Calculated properties

Ti2AuAg in Pmma, orthorhombic by r2SCAN meta-GGA -> atomic volume 16.8 Å³ per atom
Cu2GaMnSe4 in Aem2, orthorhombic by HSE06 hybrid DFT (remark: not the ground state) -> calculated bandgap 0.00 eV
GaBPAs in R3m, rhombohedral, +1.2% (0001) biaxial strain by HSE06 hybrid DFT (remark: without LO-TO splitting) -> top zone-centre optical mode 729 cm^-1
ordered MnCl0.5I2.5 in Amm2, orthorhombic by rev-vdW-DF2 -> E_f -0.68 eV atom⁻¹
Ga4Al3Sb4As3 in Imm2, orthorhombic by HSE12 -> calculated E_g (direct) 1.409 eV
InTeO3H in P-1 by r2SCAN meta-GGA -> E_f -1.00 eV atom⁻¹
Ti3MoSi4 in Pm, monoclinic by DFT-LDA -> electronic DOS in a window of about ±0.2 eV centered on the Fermi energy 0.605 states/eV per atom
TaRu2Al2Ge in I4/mmm, tetragonal by HISS+SOC -> calculated bandgap 0.00 eV
La2NiHfO6 in R-3, rhombohedral by r2SCAN meta-GGA (remark: not the ground state; doubtful) -> harmonic average of the effective mass of holes over crystal directions 0.986 m₀
BNH5Br in Cmc21, orthorhombic by MS0 -> photon energy at which the absorption coefficient reaches 10 μm⁻¹ 6.653 eV, reflectance (589 nm) 6.327 %, refractive index at 589 nm 1.672, imaginary part of the refractive index at 589 nm 0.000, refractive index at 193 nm 2.112, imaginary part of the refractive index at 193 nm 0.079
MnFeSe2 in P-4m2, tetragonal by HSE06+D3(BJ) -> electronic DOS in a window of about ±0.2 eV centered on the Fermi energy 0.271 states/eV per atom, spin polarization near the Fermi level 60.27 %, largest atomic spin magnetic moment 3.938 μB
SrNiSeO6 in P312, trigonal, at the lattice parameters of SrNiTeO6 by r2SCAN meta-GGA -> average nearest-neighbor distance 1.916 Å, average distance from the Se site to its 6 nearest neighbors 1.824 Å
Ti4Ru5Al in P4/mmm, tetragonal, +2.4% uniaxial deformation along [100] by r2SCAN+rVV10 -> electronic DOS in a window of about ±0.2 eV centered on the Fermi energy 0.234 states/eV per atom
CaCuFeGe2 in I-4m2, tetragonal, -1.2% (001) biaxial strain by SevenNet-l3i5 (machine-learned potential) (remark: not the ground state) -> atomic volume 17.1 Å³ per atom
Hf2NiSi2 in C2/m, monoclinic by HSE06 hybrid DFT -> electronic DOS in a window of about ±0.2 eV centered on the Fermi energy 0.388 states/eV per atom
In3CuO in P4/mbm, tetragonal by DFT (PBEsol) -> E_f -0.13 eV atom⁻¹